compound; symmetry; case; functional; remark; result
FeCoB₂; Pmn2₁; (100) slab, slab thickness = 9.0 Å; GGA-PBE; -; "density of states within about 0.2 eV of the Fermi energy 0.619 states/eV per atom; near-EF spin polarization -47.35 %; largest local magnetic moment (spin contribution) 2.076 μ_B"
ZrGa₃; -; (100)-oriented slab, thickness ≈ 10 Å, Cd substituted for the outermost Ga; r²SCAN; -; density of states within about 0.2 eV of the Fermi energy 0.583 states/eV per atom
Mo₂AsP; Pmn2₁; (100) slab, slab thickness = 6.6 Å; LDA; -; density of states within about 0.2 eV of the Fermi energy 0.793 states/eV per atom
khatyrkite (Al₂Cu); -; -; SCAN; -; density of states within about 0.2 eV of the Fermi energy 0.326 states/eV per atom
PtCoOSe; R3m; (11-20) slab, slab thickness = 7.7 Å; GGA-PBEsol; -; density of states within about 0.2 eV of the Fermi energy 0.670 states/eV per atom
ε-dititanium nitride; -; (001) slab, slab thickness = 6.1 Å; GGA-PBEsol; -; density of states within about 0.2 eV of the Fermi energy 0.995 states/eV per atom
titanium nitride; -; (11-20)-oriented slab, thickness ≈ 7 Å, Mo substituted for the outermost Ti; LDA (VWN); -; density of states within about 0.2 eV of the Fermi energy 0.676 states/eV per atom
TaVN₂; Imm2; (100) slab, slab thickness = 8.6 Å; GGA-PBE; -; density of states within about 0.2 eV of the Fermi energy 0.662 states/eV per atom
SnCuO2; P4mm; sheet, 3 layers; PBE+D3(BJ); doubtful; density of states within about 0.2 eV of the Fermi energy 0.382 states/eV per atom
Mg3Cd; -; (111) film, about 13 Å thick, with Li for the outermost Cd; RPBE; doubtful; density of states within about 0.2 eV of the Fermi energy 0.523 states/eV per atom
C14 HfAl₂; -; (10-10) slab, slab thickness = 4.5 Å; GGA-PBEsol; -; density of states within about 0.2 eV of the Fermi energy 0.804 states/eV per atom
CeHfN₂; P4/mmm; -; GGA-PBEsol; -; "density of states within about 0.2 eV of the Fermi energy 0.692 states/eV per atom; ⟨vF⟩ 4.111 10⁵ m/s"
platinum silicide; -; (010)-oriented slab, thickness ≈ 7 Å, Co substituted for the outermost Pt; LDA; -; "density of states within about 0.2 eV of the Fermi energy 0.633 states/eV per atom; largest local magnetic moment (spin contribution) 0.004 μ_B"
InBi; P4/nmm; (100) surface, 7.3 Å film; GGA-PBEsol; doubtful; density of states within about 0.2 eV of the Fermi energy 0.514 states/eV per atom
rock salt indium nitride; Fm-3m; -; PBE+D4; doubtful; density of states within about 0.2 eV of the Fermi energy 0.008 states/eV per atom
PdTeSe; C2/m; (010) slab, slab thickness = 4.0 Å; GGA-PBE; -; density of states within about 0.2 eV of the Fermi energy 0.625 states/eV per atom
BaZrPI; R3m; -; GGA-PBEsol; doubtful; density of states within about 0.2 eV of the Fermi energy 0.378 states/eV per atom
WAs2; C2/m; (100) surface, 12.0 Å film; GGA-PBE; -; density of states within about 0.2 eV of the Fermi energy 0.593 states/eV per atom
MgAgAs-type LuAuSn; -; (110) slab, slab thickness = 7.0 Å; r2SCAN+D3(BJ); -; density of states within about 0.2 eV of the Fermi energy 0.890 states/eV per atom
tantalum; -; (111)-oriented slab, thickness ≈ 10 Å, Fe substituted for the outermost Ta; LDA; -; "density of states within about 0.2 eV of the Fermi energy 1.436 states/eV per atom; near-EF spin polarization 4.23 %; largest local magnetic moment (spin contribution) 1.335 μ_B"
MgAl; R-3m; (10-10) slab, slab thickness = 6.1 Å; GGA-PBEsol; doubtful; density of states within about 0.2 eV of the Fermi energy 0.554 states/eV per atom
TaWO₄; Cmmm; (010) slab, slab thickness = 10.6 Å; r²SCAN; doubtful; density of states within about 0.2 eV of the Fermi energy 0.402 states/eV per atom
HfSTe; P3m1; 2D sheet, N = 2 layers; rVV10; -; density of states within about 0.2 eV of the Fermi energy 0.223 states/eV per atom
Mn₃Ir; -; (0001)-oriented slab, roughly 8 angstroms thick; GGA-PBEsol; -; density of states within about 0.2 eV of the Fermi energy 1.222 states/eV per atom